When rock-salt LuBi [Fm-3m] is calculated with r2SCANh, the mass density is 10.69 g/cm^3 and the energy relative to competing phases is -336 meV per atom. We ran r2SCAN meta-GGA on a (101̄3)-oriented hexagonal Li1 Pd1 Si1 surface [P6₃/mmc] and found that its vacuum work function is 3.9 eV. When orthorhombic Rh2 Sb1 Sn1 [Pmc2₁] is calculated with r2SCAN meta-GGA, the rigidity modulus is 67 GPa and the elastic modulus (E) is 174 GPa. We ran G₀W₀@r2SCAN on orthorhombic Ca1 O3 Pt1 [Cmcm] and found that its one-shot GW band gap is 3.06 eV. We ran r2SCAN meta-GGA on orthorhombic Os1 Re1 [Pmma] (NSP calculation) and found that its ΔE_f is -0.1 eV/atom. When triclinic Ag16 Hf1 O32 Si7 Zn8 [P1] is calculated with r2SCANh, the theoretical E_gap is 1.9 eV. We ran r2SCAN+rVV10 on a neutral vacant silver site in tetragonal Ag1 K1 Se1 [P4/nmm] and found that its total magnetic moment difference (cell with one vacancy minus perfect cell) is 0.00 μ_B. When Co3ZnN [Pm-3m] is calculated with r2SCAN meta-GGA, the mass density is 8.25 g/cm^3, the energy relative to competing phases is -22 meV per atom, the cohesive energy is 4.11 eV/atom and the DOS at the Fermi level is 0.50 per eV per atom. We ran r2SCAN meta-GGA on a (211)-oriented Heusler ScPd₂Sn surface [Fm3̄m] and found that its E_surf is 1.4 J/m2. When orthorhombic Be2 S3 Zn1 [Fdd2] is calculated with r2SCAN meta-GGA, the ΔE_f is -1.1 eV/atom. When a (110)-oriented tetragonal Al3 C4 Y5 surface [P4/mbm] is calculated with r2SCAN+rVV10, the vacuum work function is 3.7 eV. We ran r2SCAN+U on monoclinic O4 Ti2 V1 [C2/c] and found that its atomic volume is 11 Å^3/atom. We ran r2SCAN+rVV10 on tetragonal Pb31 Se32 Tc1 [I4/mmm] and found that its ΔE_f is -0.6 eV/atom. We ran r2SCAN meta-GGA on monoclinic Ge3 N2 Th4 [C2/m] and found that its bulk modulus B_0 is 71 GPa. We ran r2SCAN meta-GGA on monoclinic RbZnPO₄ (rubidium zinc phosphate) [P2₁] and found that its theoretical E_gap is 4.5 eV. When orthorhombic ZrP₂O₇ (zirconium(IV) pyrophosphate) [Pnnm] (gap: HSE06, wavelength: 589, thickness: 500) is calculated with r2SCAN with independent particles and HSE06's gap, at 589 nm, the refractive index n at 589 nm (below the direct band gap) is 1.61 and the birefringence Δn at 589 nm for a photon energy below the direct gap is 0.023. When a (103)-oriented tetragonal Au2 Se2 Sr1 surface [I4₁/amd] (against: water) is calculated with r2SCAN meta-GGA, the semi-local DFT ionization potential (IP) is 5.12 eV and the electron affinity χ from a semilocal functional is 3.28 eV. When monoclinic Ga1 S5 Y6 [C2/m] is calculated with r2SCAN+rVV10, the atomic volume is 22 Å^3/atom. We ran the study of doping limits (r2SCAN+rVV10, against HSE06's band edges) on trigonal Sb2 Se1 Sn2 Te4 [P3̄m1] and found that its n-type doping limit below the conduction band minimum is 0.389 eV and its p-type Fermi-level pinning energy above the valence-band maximum is -0.36 eV. When a neutral N vacancy in Hf3ZrN2 [P63/mmc] (N-rich) is calculated with r2SCAN meta-GGA, the formation energy E_f is 3.8 eV. When tetragonal Ga2 Mg1 Zr2 [P4/mbm] is calculated with r2SCAN meta-GGA, the atomic volume is 19 Å^3/atom. When monoclinic Ca₄YO(BO₃)₃ (calcium yttrium oxoborate) [Cm] is calculated with HSE06 hybrid DFT, the net magnetization is 0.0 μ_B/atom. When the (001) surface of Sc2ZrN3 [I4/mmm] is calculated with r2SCAN meta-GGA (remark: on (001), N next to Sc, H to N and Sc), the r²SCAN barrier height ΔE‡ for dissociating adsorbed NH₃ is 0.59 eV and the r2SCAN transition-state energy for NH₃ dissociation is -0.05 eV. When triclinic Fe4 H4 Li12 O32 P7 Ta1 [P1] is calculated with r2SCAN+U (remark: the magnetic order is undecided), the net magnetization is 0.0 μ_B/atom. When Mn5Ga3 [Cmmm] is calculated with r2SCAN meta-GGA, the mean energy for a set of vacant lattice sites is 1.15 eV. We ran r2SCAN meta-GGA on Ta11Ir4 [P42/mnm] and found that its atomic volume is 17 Å^3/atom. We ran r2SCAN meta-GGA on ThCu2Al5 [Immm] and found that its mean energy for a set of vacant lattice sites is 0.68 eV. When a (110)-oriented cubic B1 Mg2 Pt3 surface [P4₃32] is calculated with r2SCAN meta-GGA, the E_surf is 1.1 J/m2. We ran SCAN on monoclinic As2 Ba2 Mg1 O8 [P2₁/c] and found that its ΔE_f is -2.4 eV/atom. When a (101̄0)-oriented trigonal O6 Sc1 Ta2 surface [P321] is calculated with r2SCAN meta-GGA, the vacuum work function is 3.8 eV. We ran r2SCAN meta-GGA on a (213̄0)-oriented hexagonal Cd1 Mg1 Pt1 surface [P6₃/mmc] and found that its E_surf is 1.1 J/m2. When a (101)-oriented orthorhombic B1 Be1 Fe1 surface [Pnma] (slab: large) is calculated with BEEF-vdW, on RPBE's structures, the ΔE_ads of H* (DFT, BEEF-vdW) is -0.78 eV.